Calculated properties

Q: What does HSE give for intermetallic Li3La3PbSn2 [P-62m]?
A: The calculated band-gap energy is 0.00 eV.

Q: What does r2SCAN shifted to the HSE06 gap give for ZnIn2GeN4 [I-42m]?
A: The calculated E_onset − Eg is 0.02 eV, the photon energy at which the direct absorption coefficient reaches 10 μm⁻¹ is 2.64 eV, the direct absorption coefficient at 589 nm is 6.9 per μm and the limiting efficiency of a 0.5-micrometre-thick solar cell based on the direct absorption spectrum is 30.3 %.

Task: estimate the r²SCAN result for Sr3PdPt6B2 (strontium palladium platinum boride) [R-3m].
Answer: elastic constant C11 238 GPa, elastic constant C12 91.6 GPa, elastic constant C13 76.1 GPa, elastic constant C33 222 GPa, elastic constant C44 44.2 GPa and elastic constant C14 6.6 GPa

Q: What does r2SCAN with spin–orbit coupling give for C3H9N9O2 [P2_1]?
A: The r2SCAN band gap with spin-orbit coupling is 3.53 eV.

Task: estimate the r2SCAN+rVV10 result for SrPdSb (strontium palladium antimonide) [I4_1md].
Answer: real permittivity ε′ at 633 nm -2.0 and imaginary part of the dielectric constant at a wavelength of 633 nm 14

Task: estimate the r²SCAN result for CdZn2O3 (cadmium zinc oxide) [Cc].
Answer: electron effective mass 0.14 m_e

Q: What does r²SCAN give for LaNi2Pt [R-3m]?
A: The maximum ρλ over the transport axes is 31.9 ×10⁻¹⁶ Ω m².

Q: What does r2SCAN+rVV10 give for Fr2LiTaSe4 [Fddd]?
A: The calculated band-gap energy is 2.48 eV.

Task: estimate the r²SCAN result for intermetallic Pd3Cu2Ag3 [Immm].
Answer: orbital-resolved DOS at EF for Pd 4d (eV⁻¹ per Pd atom) 0.20, orbital-resolved DOS at EF for Cu 3d (eV⁻¹ per Cu atom) 0.080 and orbital-resolved DOS at EF for Ag 4d (eV⁻¹ per Ag atom) 0.045

Task: estimate the r²SCAN result for intermetallic HfTaFe [I4mm].
Answer: Ta spin moment magnitude (with SOC) 0.22 μB, Fe spin moment magnitude (with SOC) 1.57 μB and net spin magnetic moment including spin–orbit interaction 0.86 μB per formula unit

Q: What does r²SCAN give for CeIr4B4 (cerium iridium boride) [P4_2/n]?
A: The net magnetic moment μ is 0.00 μB/atom.

Q: What does r²SCAN give for Ti2Se3 (titanium selenide) [C2/c]?
A: The g(EF) is 0.37 per eV per atom.